Calculated properties

Task: estimate the r²SCAN result for cubic CuRu2O4 (Fd-3m, no. 227).
Answer: crystallographic density D_x 7.13 g/cm3, E_hull (compound itself excluded from the hull) 128 meV atom⁻¹, atomisation energy per atom 4.87 eV atom⁻¹ and density of states at the Fermi energy 0.54 per eV per atom

Task: estimate the r²SCAN+rVV10 result for CsGeCl3 (Cmc21).
Answer: crystallographic density D_x 3.37 g/cm3, E_hull (compound itself excluded from the hull) -15 meV atom⁻¹ and atomisation energy per atom 3.35 eV atom⁻¹
In experiments on CsGeCl3 (hexagonal), the density is 3.15 g/cm³ (298 K).

Q: What does r²SCAN give for Cs2GeO3 (C2/m)?
A: The crystallographic density D_x is 4.80 g/cm3, the E_hull (compound itself excluded from the hull) is -14 meV atom⁻¹ and the atomisation energy per atom is 4.18 eV atom⁻¹.

Task: estimate the r²SCAN result for orthorhombic gallium vanadate (Cmcm, no. 63).
Answer: crystallographic density D_x 4.46 g/cm3, E_hull (compound itself excluded from the hull) -16 meV atom⁻¹ and atomisation energy per atom 5.45 eV atom⁻¹

Q: What does GGA-PBEsol give for tetragonal CuBe (P4/nmm, no. 129)?
A: The crystallographic density D_x is 6.33 g/cm3, the E_hull (compound itself excluded from the hull) is 72 meV atom⁻¹ and the density of states at the Fermi energy is 0.25 per eV per atom.

Q: What does r²SCAN+rVV10 give for orthorhombic AlAsTe (Pnma, no. 62)?
A: The crystallographic density D_x is 4.52 g/cm3 and the atomisation energy per atom is 3.46 eV atom⁻¹.

Task: estimate the r²SCAN result for pyrite-type lead dioxide.
Answer: crystallographic density D_x 10.28 g/cm3, E_hull (compound itself excluded from the hull) 35 meV atom⁻¹, atomisation energy per atom 3.76 eV atom⁻¹ and density of states at the Fermi energy 0.04 per eV per atom
In experiments on PbO2 (P42/mnm), the cohesive energy is 970.7 kJ/mol (298 K). In experiments on PbO2 (plattnerite, P42/mnm), the density is 9.63 g/cm³ (calculated from unit cell).

Task: estimate the r²SCAN result for triclinic Mo8O15N (P1, no. 1).
Answer: crystallographic density D_x 6.44 g/cm3, E_hull (compound itself excluded from the hull) 15 meV atom⁻¹, atomisation energy per atom 5.84 eV atom⁻¹ and density of states at the Fermi energy 0.28 per eV per atom